Computed values

Within DFT (PBEsol), GePbSi₂Sn₄ (space group Cm) (-1.5% isotropic strain within the (001) plane) (remark: without LO-TO splitting) is found to have a highest zone-center phonon of 378 cm-1. CdSiP2 (space group I-42d) (+0.5% uniaxial strain along [100]) was studied in N12 (remark: without LO-TO splitting), where its highest zone-center phonon equals 487 cm-1. Within PET-OMat-S (machine-learned potential), Al₃As₅BGa (space group R3m) (-0.75% isotropic strain within the (0001) plane) (remark: without LO-TO splitting) is found to have a highest zone-center phonon of 622 cm-1. Within CHGNet 0.3.0 (machine-learned potential), Zn2STe (space group P3m1) (remark: without LO-TO splitting) is found to have a highest zone-center phonon of 263 cm-1.